r2SCAN meta-GGA predicts that RbMoSbO6 [P41] has a formation energy per atom of -1.95 eV atom⁻¹.
phonons at Γ and the response to a field (r²SCAN+rVV10) gives AlCa3Sb3 [Pnma] a static dielectric constant used in AMSET of 17.1 and an effective phonon energy for polar optical scattering of 25 meV.